Formula & Space group & Method & Remark & Ca$_{3}$Ga$_{3}$Si$_{2}$TaO$_{14}$–Ca$_{3}$Al$_{3}$Si$_{2}$TaO$_{14}$ mixing energy (P321 endmembers as reference) [meV/atom] \\
\hline
Ca3Al2GaSi2TaO14 & C2 & LDA & doubtful: it includes the strain energy of another functional's geometry & 0.425 \\